First-principles data

α-cristobalite SiO2(101) with 4.9 × 10^14 cm⁻² single silanols, after adsorbing 3.7 × 10^14 cm⁻² HF (lateral cell area of 1.63 nm²) was studied in r²SCAN+rVV10 (remark: from a provisional projection), where its avg. ICOHP (Si–O back bonds, intact), before modification, surface Si binding 1 added F equals -8.97 eV and its mean ICOHP of the intact Si–O back bonds after modification, for surface Si bonded to 1 added F equals -9.20 eV.
Within r²SCAN+rVV10, hydroxylated monoclinic HfO2(001), with 7.6 bridging OH per nm², after replacing 0.9 OH per nm² by F (1.05 nm² cell) (remark: from a provisional projection) is found to have an avg. ICOHP (Hf–O back bonds, intact), before modification, surface Hf binding 1 added F of -4.76 eV and a mean ICOHP of the intact Hf–O back bonds after modification, for surface Hf bonded to 1 added F of -4.83 eV.